formula  system  method  remark  result
subsurface interstitial F under the Mo(111) surface  the most weakly bound atom of an adsorbed layer of 9.7 F atoms/nm² (5 per cell), with the others left on the surface, most stable site up to 2.15 Å deep  rev-vdW-DF2  metastable, as a structure with another adatom moved lies lower  vertical offset of F above the highest atoms of the clean substrate -2.56 Å; nearest-neighbor F–Mo distance 2.07 Å; d(F–F) to the nearest other atom of the adlayer 4.22 Å; QTAIM charge of F -0.81 e
subsurface interstitial F under the Si-terminated C49-TiSi2(021) surface  axes a < c < b, the most weakly bound atom of an adsorbed layer of 4.9 F atoms/nm² (4 per cell), with the others left on the surface, most stable site 2.37 to 4.73 Å deep  rev-vdW-DF2  the real surface would probably be partly covered by its own adatoms  vertical offset of F above the highest atoms of the clean substrate -3.82 Å; nearest-neighbor F–Si distance 1.76 Å; nearest-neighbor F–Ti distance 2.15 Å; d(F–F) to the nearest other atom of the adlayer 4.74 Å; QTAIM charge of F -0.97 e